First-principles data

crystal	symmetry	functional	result
La2SiC	I-42d	r2SCAN	modulus of elasticity in shear 35 GPa; Young's modulus 88 GPa
Th2CTe	R-3m	r2SCAN	net spin moment 0.0 Bohr magnetons per atom